{"formula": "PtGa", "sg": "P213", "case": "(110) surface, 6.9 Å film", "xc": "DFT-PBEsol", "density of states within about 0.2 eV of the Fermi energy [states/eV per atom]": 0.313}
{"formula": "sinoite (disilicon dinitride oxide)", "xc": "B3LYP", "calculated largest Eg near the Fermi energy [eV]": 6.902, "calculated occupied-unoccupied gap [eV]": 6.902}
{"formula": "Sc3Al2N5", "sg": "C2/m", "xc": "optB88-vdW", "directionally averaged hole effective mass (harmonic mean) [m₀]": 0.433}
{"formula": "PbSiGe2", "sg": "Cm", "xc": "BLYP", "density of states within about 0.4 eV of the Fermi energy [states/eV per atom]": 0.120}